Compound & Space group & Case & Functional & Remark & Result & measured \\
\hline
B-Ta2O5 & C2/c & Si on O's site, on the 4e site with 2 Ta neighbours at a mean 1.91 Å & HSE & an unsure finite-size correction; the host's gap is unsure & (6+/2+) CTL above the VBM 3.90 eV; (6+/2+) CTL below the CBM 0.86 eV & - \\
β-Si3N4 & P63/m & vacancy of N next to a vacancy of Si, on the N site with 3 Si neighbours at a mean 1.73 Å, net spin 1 μB at charge 0 and 0 μB at charge -1, in a metastable form at charge -1 & r²SCAN & this method missed its lab check & (0/−) CTL above the VBM 1.18 eV; (0/−) CTL below the CBM 3.81 eV & - \\
cubic BN & - & Ge replacing B (GeB) & HSE06 + a hydrogenic model with r2SCAN's band mass & the host's gap may be too narrow; this method missed its lab check & (+/0) CTL above the VBM 5.68 eV; (+/0) CTL below the CBM 0.11 eV & - \\
cubic Y2O3 & Ia-3 & interstitial P (P_i) & r2SCAN with HSE06 band edges & a lower state may be missing; the host's gap may be too narrow & (+/−) CTL above the VBM 3.66 eV; (+/−) CTL below the CBM 2.00 eV; (−/3−) CTL above the VBM 4.07 eV; (−/3−) CTL below the CBM 1.58 eV & - \\
A-type La2O3 & - & vacancy on the O sublattice (VO), 6-fold La-coordinated O site, mean distance 2.73 Å, total magnetic moment 0 μB for q = 0 and 1 μB for q = -1 & HISS & one charge is never the lowest (negative U); the host itself traps this carrier about as well; this method missed its lab check & (0/−) CTL above the VBM 5.73 eV; (0/−) CTL below the CBM 0.17 eV & - \\
rock-salt MgO & - & interstitial Ti (Ti_i) & HSE & a lower state may be missing; the guest may have taken a host atom's site; less sure for a partly filled d or f shell; the host's gap may be too narrow; this method missed its lab check & (4+/3+) CTL above the VBM 1.83 eV; (4+/3+) CTL below the CBM 4.71 eV & - \\
monoclinic HfO2 & P2_1/c & interstitial Na (Na_i) & DD-RSH-CAM & a lower state may be missing; the carriers may be the host's own; this method missed its lab check & (+/0) CTL above the VBM 6.20 eV; (+/0) CTL below the CBM 0.58 eV & - \\
zinc-blende Ge0.5Si0.5 & F-43m & Fe replacing Si (FeSi) & r2SCAN with HSE06 band edges & less sure for a partly filled d or f shell; this method missed its lab check & (0/−) CTL above the VBM 0.68 eV; (0/−) CTL below the CBM 0.41 eV & - \\
ordered Hf0.5Zr0.5O2 & Cmmm & B replacing O (BO), 4j position with 2 Hf + 1 Zr coordination, d_mean = 2.10 Å & r2SCAN with HSE06 band edges & the host's gap may be too narrow & (3+/3−) CTL above the VBM 4.02 eV; (3+/3−) CTL below the CBM 1.28 eV & - \\
Pt-substitutional Au in freestanding ML 1T-PtSe2 & - & - & dielectric-dependent range-separated hybrid r2SCAN & such values missed their lab check & (+/0) CTL above the VBM 0.83 eV; (+/0) CTL below the CBM 1.65 eV; vacuum-referenced (+1/0) charge transition level -5.62 eV; (0/−) CTL above the VBM 1.71 eV; (0/−) CTL below the CBM 0.77 eV; vacuum-referenced (0/-1) charge transition level -4.74 eV & - \\
ZnInGaO4 & R3m & Ag on In's site & HSE & less sure for a partly filled d or f shell; a charge may not be stable; the host's gap may be too narrow & (2+/+) CTL above the VBM 0.28 eV; (2+/+) CTL below the CBM 2.75 eV & - \\
2H-MoS2 & P63/mmc & Na on Mo's site & HSE & a lower state may be missing & (−/2−) CTL above the VBM 0.89 eV; (−/2−) CTL below the CBM 0.55 eV & - \\
nitrogen incorporated in place of oxygen in an amorphous oxide of In, Ga and Zn in the atomic ratio 4:1:1 & - & on a threefold-coordinated O site with In neighbors at 2.07, 2.10 and 2.23 Å in the pristine host & r²SCAN & a learned potential made the glass; not checked against measurements, and a related check on crystals missed; one site in one model & (+/−) CTL above the VBM 1.12 eV & - \\
α-Al2O3 & R-3c & Re on Al's site & DD-RSH-CAM & spin-orbit coupling matters here, and is left out; less sure for a partly filled d or f shell; the host's gap may be too wide & (3+/2+) CTL above the VBM 2.02 eV; (3+/2+) CTL below the CBM 7.96 eV; (2+/+) CTL above the VBM 2.81 eV; (2+/+) CTL below the CBM 7.17 eV; (+/0) CTL above the VBM 5.97 eV; (+/0) CTL below the CBM 4.01 eV & - \\
Br_Se in free-standing monolayer 2H-MoSe2 & - & - & rev-vdW-DF2 & such values missed their lab check & (+/0) CTL above the VBM 0.99 eV; (+/0) CTL below the CBM 0.50 eV; vacuum-referenced (+1/0) charge transition level -4.54 eV; (0/−) CTL above the VBM 1.70 eV; (0/−) CTL below the CBM -0.20 eV; vacuum-referenced (0/-1) charge transition level -3.84 eV & - \\
4H-SiC & - & Gd replacing Si (GdSi), at the 2a Wyckoff position with 4 C nearest neighbours, average distance 1.88 Å & G₀W₀@r2SCAN + r2SCAN relaxation energies & the host's gap may be too narrow; not converged with the cell's size; not checked against measurements; 4f levels left out & (0/−) CTL above the VBM 0.91 eV & - \\
wurtzite GaN & - & Si-vacancy pair (SiGa–VN), total magnetization (μB): 1 for q = +3, 0 for q = +2, metastable minimum for q = +3 & HISS & one charge is never the lowest (negative U); the pair isn't bound at some charges; this method missed its lab check & (3+/2+) CTL above the VBM 0.56 eV; (3+/2+) CTL below the CBM 3.50 eV & - \\
Te_Mo in free-standing monolayer 2H-MoTe2 & - & - & dielectric-dependent range-separated hybrid r2SCAN & such values missed their lab check & (2+/+) CTL above the VBM -0.19 eV; (2+/+) CTL below the CBM 2.09 eV; vacuum-referenced (+2/+1) charge transition level -5.59 eV; (+/0) CTL above the VBM 0.41 eV; (+/0) CTL below the CBM 1.49 eV; vacuum-referenced (+1/0) charge transition level -4.99 eV & - \\
O_i defect in amorphous In-Zn oxide, cation ratio In:Zn = 1:3 & - & at a site where it rests at charge 0 as a peroxide ion, with O bonded to Zn at 1.98 Å, In at 2.13 Å, and O bonded to Zn at 1.95 Å, Zn at 2.16 Å, Zn at 2.19 Å & r²SCAN & a learned potential made the glass; not checked against measurements, and a related check on crystals missed; one site in one model & (0/2−) CTL above the VBM 0.31 eV & - \\
rhombohedral YOF & - & interstitial P (P_i) & r2SCAN with HSE06 band edges & a lower state may be missing; the host's gap may be too narrow & (+/−) CTL above the VBM 3.95 eV; (+/−) CTL below the CBM 2.69 eV; (−/3−) CTL above the VBM 4.66 eV; (−/3−) CTL below the CBM 1.98 eV & - \\
P substituting for In in free-standing monolayer InSe & - & - & dielectric-dependent range-separated hybrid r2SCAN & such values missed their lab check & (2+/+) CTL above the VBM 0.77 eV; (2+/+) CTL below the CBM 2.41 eV; vacuum-referenced (+2/+1) charge transition level -6.18 eV; (+/0) CTL above the VBM 1.01 eV; (+/0) CTL below the CBM 2.16 eV; vacuum-referenced (+1/0) charge transition level -5.93 eV & - \\
vacancy at a Ge site in free-standing monolayer puckered GeSe & - & - & dielectric-dependent range-separated hybrid r2SCAN & one charge is never the lowest in HSE06 (negative U); such values missed their lab check & (+/0) CTL above the VBM -0.16 eV; (+/0) CTL below the CBM 2.81 eV; vacuum-referenced (+1/0) charge transition level -5.67 eV & - \\
cubic ZnSe & - & N replacing Se (NSe) & HSE06 + a hydrogenic model with r2SCAN's band mass & the host's gap may be too narrow; not checked against measurements & (0/−) CTL above the VBM 0.11 eV; (0/−) CTL below the CBM 2.31 eV & ZnSe (F-43m): defect level above the valence band = 111 meV (for N, acceptor activation energy), defect level above the valence band = 85 meV (for N, acceptor, LPE-grown, photoluminescence) \\
sinoite (Si2N2O) & - & vacancy on the O sublattice (VO), μ_tot(q = -1) = 1 μB, μ_tot(q = -2) = 0 μB & HSE & - & (−/2−) CTL above the VBM 6.23 eV; (−/2−) CTL below the CBM 0.36 eV & - \\